crystal, symmetry, system, theory, result
CoMoN₂ (cobalt molybdenum nitride), "P6₃/mmc, #194", -, r²SCAN, ρ 7.96 g/cm³; atomisation energy per atom 5.34 eV atom⁻¹
HfOsB, Pnma, -, r²SCAN, ρ 15.80 g/cm³; E_compound − E_competing phases 190 meV atom⁻¹; atomisation energy per atom 7.49 eV atom⁻¹; DOS(EF) 0.15 per eV per atom
K₃LiN₄O₁₂, "R3m, #160", treated as non-magnetic, r²SCANh, ρ 2.06 g/cm³
TiV₂H₆ (titanium vanadium hydride), "Immm, #71", treated as non-magnetic, r²SCAN, ρ 4.47 g/cm³; atomisation energy per atom 3.45 eV atom⁻¹; DOS(EF) 0.377 per eV per atom
LaGe3, R-3m, -, r²SCAN, ρ 6.75 g/cm³; E_compound − E_competing phases 98 meV atom⁻¹; atomisation energy per atom 4.36 eV atom⁻¹; DOS(EF) 0.43 per eV per atom
cubic dititanium carbide, -, -, PBE, ρ 4.45 g/cm³; E_compound − E_competing phases -19 meV atom⁻¹; atomisation energy per atom 6.81 eV atom⁻¹; DOS(EF) 0.38 per eV per atom
K2CN2, I4/mmm, -, r²SCAN, ρ 1.62 g/cm³; atomisation energy per atom 4.31 eV atom⁻¹
BaAlSi (barium aluminum silicide), "P6̄m2, #187", -, r²SCAN+rVV10, ρ 3.86 g/cm³; E_compound − E_competing phases -35 meV atom⁻¹; atomisation energy per atom 4.08 eV atom⁻¹; DOS(EF) 0.46 per eV per atom